Calculated properties

intermetallic Pd7PtIn2Al2 (#6) was studied in r²SCAN+rVV10, where its bulk modulus B equals 170 GPa. intermetallic Mg13Cu15Be5 (#156) was studied in r2SCAN meta-GGA, where its mass per unit volume equals 4.69 g cm⁻³, its energy above the convex hull of competing phases equals 27 meV per atom, its atomisation energy per atom equals 3.12 eV/atom and its total density of states (TDOS) at EF equals 0.30 per eV per atom. Within r2SCAN meta-GGA, W2Fe3Si (P63/mmc) is found to have a bulk modulus B of 237 GPa. Sc16O15 (R-3m) was studied in r²SCAN+rVV10, where its degree of elongation of the equilibrium particle shape equals 1, its flatness of the equilibrium crystal shape equals 1, its surface energy weighted by Wulff facet area fractions equals 1.44 J/m2, its energy of formation of a 5 nm nanocrystal equals -2.968 eV/atom and its sphericity Ψ of the equilibrium particle shape equals 0.95. Within r2SCAN meta-GGA, the zinc hafnium zirconium nitride ZnHfZrN3 (#8) is found to have a mass per unit volume of 7.83 g cm⁻³, an energy above the convex hull of competing phases of 99 meV per atom, an atomisation energy per atom of 6.02 eV/atom and a total density of states (TDOS) at EF of 0.06 per eV per atom. the intermetallic YNi3Zn9(11-1) surface (#12) (ISPIN = 1) was studied in r2SCAN meta-GGA, where its surface energy per unit area equals 1.42 J/m2. Within r2SCAN meta-GGA, the Sr3Al2Ge3O12(110) surface (#230) is found to have a surface energy per unit area of 1.13 J/m2. Sr10Co4N9 (P4/n) was studied in HSE06 hybrid DFT, where its calculated Eg^dir equals 1.01 eV. the nickel zirconium antimonide Ni2ZrSb (#194) (compare: mixture) was studied in RPBE against the same mixture relaxed again, where its RPBE reaction energy for formation from the competing phases equals 23 meV per atom. the cesium scandium sulfide CsSc3S5 (#12) was studied in r²SCAN+rVV10, where its calculated electronic band gap equals 1.64 eV. Within r2SCAN meta-GGA, Be2GaGe2N5 (#4) is found to have a shear elastic modulus of 144 GPa and a Young's modulus (Y) of 351 GPa. the potassium lanthanum thorium oxide KLa5Th2O2 (#12) was studied in r²SCAN+rVV10, where its magnetic moment equals 0.00 Bohr magnetons per atom. RbBaSbO4 (#19) was studied in r2SCAN meta-GGA, where its shear elastic modulus equals 24 GPa and its Young's modulus (Y) equals 62 GPa. germanium ditelluride (#14) was studied in r²SCAN+rVV10, where its shear elastic modulus equals 9 GPa and its Young's modulus (Y) equals 23 GPa. Within r2SCAN meta-GGA, the (001) face of molybdenum platinum silicide MoPt5Si (#123) is found to have an E_vac − EF of 5.26 eV. the tantalum molybdenum nitride Ta2MoN3 (#189) was studied in r2SCAN meta-GGA, where its magnetic moment equals 0.00 Bohr magnetons per atom. MnIn14GeTe8Se16 (#8) was studied in HSE06 hybrid DFT, where its calculated electronic band gap equals 1.83 eV. BeB2O4 (#82) was studied in r²SCANh, where its cell volume per atom equals 6.9 A^3/atom. Within r²SCAN+U, CaMnO4 (I41/amd) is found to have a bulk modulus B of 79 GPa. the scandium bismuth iodide Sc3Bi2I2 (#166) was studied in r²SCAN+D4, where its interlayer slip barrier per unit area equals 0.92 meV/Å² and its barrier height for layer gliding (at the higher-barrier gap where there are two) equals 0.92 meV/Å². Co15IrPt56 (C2/m) was studied in r2SCAN meta-GGA, where its formation energy per atom equals -0.11 eV/atom. The (111) surface of YbGaAlSe2S2 (P4) was studied in r2SCAN meta-GGA (remark: perhaps lowered by a distortion), where its surface energy per unit area equals 0.60 J/m2. Within r2SCAN meta-GGA, the hafnium tin nitride HfSnN2 (#166) is found to have a magnetic moment of 0.00 Bohr magnetons per atom. Within r²SCAN+rVV10, CaAl2Si2-type BaCd2As2 (#164) is found to have a formation energy per atom of -0.80 eV/atom.